Computed values

Sn-on-Si defect in atomic layer 3 (site 3, next to 4 Si atoms) of the Si/amorphous Mo0.33Si0.67 junction, sample 2 by DFT-r2SCAN -> volume added by the dopant 7.92 Å³, energy left once the dopant is taken out -0.019 eV, volume change left once the dopant is taken out, in size 1.7 Å³
O/Al(111) system at an applied strain of -4.8% by HSE06 (VASP, free layers: 3, k points: 16, layers: 7) -> O adsorption energy from 1/2 to 1 ML -4.53 eV
Si¹⁺–Si³⁺–O diffusion pathway for boron in Si(001)/SiO2 interface model A (entry 6, d_Si–Si = 2.38 Å, θ_Si–O–Si = 134°) in the +1 charge state by r²SCAN (VASP, relaxed, force limit: 0.035, mesh: 3) -> migration barrier 1.22 eV
O/Ru(1 ML)/Re(0001) (ε = +1.5%) by the mean of r²SCAN and BEEF-vdW -> O adsorption energy at 1/4 ML -3.01 eV, O adsorption energy from 1/4 to 1/2 ML -2.30 eV, O adsorption energy from 1/2 to 1 ML -1.84 eV, change in work function at 1/4 ML 0.52 eV, upright O vibration at 1/4 ML 459 cm⁻¹, energy of swapping the top two layers under oxygen -0.084 eV/atom
O transfer along O-Si(IV)-O in the amorphous SiO2 network (model D, around site 60, Si-O-Si linkages at 127° and 130°) by HSE06 (VASP, on relaxed structures, arrangements: 3, test path: True) -> migration barrier 2.33 eV
Σ3(111) iridium grain boundary with oxygen segregated to interstitial site 2 by LDA (VASP, on a learned potential's structure, mesh ang: 32, spin orbit: True) -> segregation energy per defect -1.58 eV
B-on-Si defect in atomic layer 3 (site 1, next to 4 Si atoms) of the Si/amorphous Ti0.50Si0.50 junction, sample 26 by r²SCAN (VASP, relaxed) -> segregation energy from the bulk -0.89 eV, shift of the electron barrier 0.332 eV, volume added by the dopant -11.6 Å³
Si diffusion step along Si⁰–Si³⁺–O in SiO2/Si(110) interface model A (entry 8, d(Si–Si) = 2.34 Å, ∠Si–O–Si = 134°) by HSE06 (CP2K, on a learned potential's structure) -> energy change in the hop -0.740 eV
P impurity occupying Si site 12 in the amorphous Ti0.33Si0.67 contact film on Si (sample 1, neighbouring atoms: 4 Ti and 4 Si) by HSE06 with spin–orbit coupling -> segregation energy from the bulk -0.75 eV, shift of the electron barrier 0.06 eV
Na migrating along O-Si⁴⁺-O in a-SiO2 (model D, around site 18, Si-O-Si angles 116° and 148°) by r²SCAN (VASP, relaxed, arrangements: 3) -> formation energy relative to the atom in crystalline Si -2.07 eV
oxygen adlayer formed by exposing Ti(0001) to 1.32 langmuirs of O2 at 350 K by BEEF-vdW (VASP) -> adsorption energy of the last O atoms -5.60 eV, mean O adsorption energy -5.76 eV
oxygen adlayer formed by exposing Os(0001) to 30 langmuirs of O2 at 400 K by PET-MAD (a learned potential) -> adsorption energy of the last O atoms -2.24 eV, mean O adsorption energy -3.02 eV
chemisorbed oxygen on Cu/Tc(0001) capped with one monolayer of Tc by HSE06 (VASP, free layers: 2, k points: 12, layers: 4) -> O adsorption energy at 1/4 ML -4.02 eV, change in work function at 1/4 ML -0.26 eV
Si(0)-Si(III)-O hop of P at a rough interface between (001)-oriented silicon and SiO2 (entry 2, 2.27 Å Si-Si bond, 124° Si-O-Si angle) by HSE06 (VASP, on relaxed structures, arrangements: 3, force limit: 0.015, mesh: 4) -> formation energy relative to the atom in crystalline Si 2.54 eV
a (21-30) grain boundary in Ru with O in hole 2 by LDA (CP2K, on a learned potential's structure) -> specific resistance 0.767 fΩ m²
Al-doped a-Ti0.33(Si,Ge)0.67/Si0.5Ge0.5 contact (sample 4, dopant on Ge site 4 in plane 2, next to 1 Ti, 3 Ge and 1 Si) by r²SCAN (VASP, relaxed) -> segregation energy from the bulk -0.88 eV, shift of the electron barrier 0.290 eV, volume added by the dopant -0.529 Å³
Mo Σ13(134) grain boundary by r²SCAN (our DFT code, on a learned potential's structure, coarse mesh) -> boundary energy 1.988 J/m²
S for Si in plane 2 (site 4, with 1 Co and 4 Si as neighbours) at a contact of amorphous Co0.50Si0.50 on Si, sample 2 by r²SCAN (our DFT code, on VASP's structure) -> segregation energy from the bulk -1.66 eV, shift of the electron barrier -0.550 eV
oxygen adlayer on an Os(0001) slab at +4% strain with the second metal layer replaced by Rh by HSE06 (our DFT code) -> O adsorption energy at 1/4 ML -3.38 eV, change in work function at 1/4 ML -0.06 eV
Se-doped a-Ti0.62(Si,Ge)0.38/Si0.5Ge0.5 contact (sample 4, dopant on Ge site 3 in plane 3, with 3 Ge and 1 Si neighbors) by a tunnelling model on HSE06 with spin–orbit coupling -> log10 of the contact resistivity in Ω cm² -9.15
Cu Σ5(210) grain boundary with substitutional S at the tight site in a 2-fold supercell by PET-MAD (a learned potential) -> segregation energy per defect -0.89 eV, boundary energy 0.47 J/m², excess volume 0.796 Å
P_Si at the a-Ti0.50(Si,Ge)0.50/Si0.5Ge0.5 contact (sample 4, plane 1, site 1, neighbors: 2 Ti, 1 Ge, 3 Si) by r²SCAN (our DFT code, unrelaxed, cells: 4) -> segregation energy from the bulk -0.68 eV, shift of the electron barrier -0.096 eV
As for Ge in plane 5 (site 3, with 3 Ge and 1 Si as neighbours) at a contact of amorphous Ti0.50(Si,Ge)0.50 on Si0.5Ge0.5, sample 9 by r²SCAN (our DFT code, on VASP's structure, k points: 4) -> segregation energy from the bulk -0.24 eV, shift of the electron barrier -0.750 eV
a Σ19(116) grain boundary in W with B in hole 2 by r²SCAN (our DFT code, on a learned potential's structure, mesh ang: 45) -> segregation energy per defect -3.89 eV, boundary energy 0.78 J/m²
gas-phase H3Si–OSiH3 by CCSD(T) (PySCF, basis: cc-pwCVTZ, core: correlated) -> reaction energy with a CF radical -1.800 eV
As substituting for Si in atomic layer 2 of the interface between amorphous Ti0.50Si0.50 and Si (site 2, coordinated by 1 Ti and 4 Si, sample 7) by HSE06 (VASP, unrelaxed, k points: 2) -> segregation energy from the bulk -0.65 eV, shift of the electron barrier -0.310 eV
(10-15) grain boundary in ruthenium with carbon filling interstices 1 and 3 and oxygen replacing the host atom at the crowded site by r²SCAN (our DFT code, on a learned potential's structure, cutoff ev: 650, mesh ang: 32) -> segregation energy per defect -1.41 eV
Ga-on-Si defect in atomic layer 4 (site 4, next to 4 Si atoms) of the Si/amorphous Ti0.50Si0.50 junction, sample 9 by DFT-r2SCAN -> volume added by the dopant 0.00712 Å³, energy left once the dopant is taken out 0.00095 eV, volume change left once the dopant is taken out, in size 0.14 Å³
S for Ge in plane 3 (site 3, with 1 Ti, 1 Ge and 2 Si as neighbours) at a contact of amorphous Ti0.62(Si,Ge)0.38 on Si0.5Ge0.5, sample 3 by HSE06 with spin–orbit coupling -> segregation energy from the bulk -2.40 eV, shift of the electron barrier -0.510 eV
gas-phase H2FSi–OH by ωB97M-V (PySCF) -> reaction energy with an F atom -1.126 eV
As-on-Si defect in atomic layer 4 (site 1, next to 4 Si atoms) of the Si/amorphous Co0.50Si0.50 junction, sample 1 by r²SCAN (VASP, unrelaxed, k points: 4) -> segregation energy from the bulk -0.65 eV, shift of the electron barrier -0.570 eV
Mo Σ7(123) GB with O and C interstitials at sites 1 and 3 respectively by DFT-r2SCAN -> excess volume 0.759 Å, specific resistance 1.587 fΩ m²